DFT results

Task: estimate the HISS result for triclinic CdMgSSe$_2$Zn (P1).
Answer: calculated energy band gap 3.08 eV

Q: What does HSE06 give for rhombohedral Al$_3$GaSb$_4$ (R3m)?
A: The calculated energy band gap is 1.28 eV.

Q: What does SCAN0 give for trigonal Al$_2$PSb (P3m1) ((0001) plane strained biaxially by +2%)?
A: The calculated energy band gap is 1.70 eV.

Q: What does DD-r2SCANH give for trigonal At$_3$Cs$_2$K (P-3m1) (in the Rb$_2$KAt$_3$ lattice)?
A: The calculated energy band gap is 5.44 eV.

Task: estimate the HSE06 result for MgZnO2 (C2/m) (at 2.5 GPa).
Answer: calculated energy band gap 4.12 eV
When Mg0.5Zn0.5O (alloy) is measured, the band gap is 4.5 eV (film, metastable solid solution).

Q: What does HSE06 give for cubic CuHf$_2$Ru (Fm-3m) (+1.6% uniaxial strain parallel to [110])?
A: The calculated energy band gap is 0.00 eV.

Q: What does r2SCAN give for Sb2SO6 (C2/c) (remark: doubtful: two programs disagree under PBEsol)?
A: The calculated energy band gap is 3.64 eV.

Q: What does HSE12s give for orthorhombic B$_3$N$_2$P (Imm2) ((100) in-plane biaxial strain of -1.5%, no out-of-plane cell relaxation)?
A: The calculated energy band gap is 1.67 eV.